Simulation summary

orthorhombic Cu$_{2}$GeHgS$_{2}$Te$_{2}$ (#42), lattice fixed to that of Cu$_{2}$HgSnS$_{2}$Te$_{2}$ by DFT (PBEsol) -> density of electronic states g(E) within roughly 0.2 eV on either side of the Fermi level 0.157 states/eV per atom
zinc-blende MgTe, applied [001]–[110] shear of +6.75% by DFT (r2SCAN) (remark: without LO-TO splitting) -> maximum zone-center phonon frequency (no LO-TO splitting) 239 cm^-1; vs expt.: unstrained MgTe (phase not stated): zone-centre TO phonon 235 cm⁻¹ (300 K, Raman spectroscopy)
tetragonal GeP$_{4}$SiZn$_{2}$ (#121) by PET-OMat-S (machine-learned potential) -> E$_{form}$ -0.25 eV per atom
tetragonal aluminum phosphide (AlP) (#136), (100) plane strained biaxially by +3%, remaining dimensions unchanged by DFT (r2SCAN) -> nearest-neighbor distance averaged over all atoms 2.413 Å, d$_{min}$(Al–first shell) 2.413 Å, maximum distance from Al to its first-shell neighbors 2.437 Å
Mg2CaBN3 (P63/mmc) by HSE12 -> calculated min. direct gap 2.310 eV
In2ZrCl6 (P-3m1) by rVV10 (remark: without LO-TO splitting) -> maximum zone-center phonon frequency (no LO-TO splitting) 321 cm^-1
tetragonal BrCl$_{3}$CsMgRb (#107) by hybrid DFT (HSE06) -> calculated min. direct gap 5.836 eV
monoclinic Ga$_{2}$O$_{3}$, biaxial ε$_{∥}$ = -1.5%, (010) plane by DFT (r2SCAN) -> unit-cell parameter a 12.07 Å, unit cell dimension b 3.068 Å, c 5.721 Å, ρ 6.051 g cm⁻³, nearest-neighbor distance averaged over all atoms 1.848 Å, d$_{min}$(O–first shell) 1.819 Å; vs expt.: Ga2O3 (C2/m): a = 4.982, c = 13.433 Å (298 K, on the paper's own axes); unstrained Ga2O3 (beta, C2/m): density 5.88 g/cm³
rhombohedral silver thallium bismuth chloride (Ag$_{2}$TlBiCl$_{6}$) (#146), biaxial ε$_{∥}$ = +3%, (0001) plane by DFT-LDA -> calculated min. direct gap 2.503 eV
HfZrTa2Ge2 (I4mm), -0.5% uniaxial strain along [110] by DFT (r2SCAN) -> frequency of the lowest Γ-point optical mode (negative values denote imaginary frequencies) 101.1 cm^-1
tetragonal intermetallic AgNi$_{2}$Ga (#123), lattice fixed to that of PdNi$_{2}$Ga by WC -> net spin moment 0.00 μB per atom
orthorhombic NO$_{2}$ScTi (#24) by MACE-MPA-0 (machine-learned potential) -> frequency of the lowest Γ-point optical mode (negative values denote imaginary frequencies) -168.3 cm^-1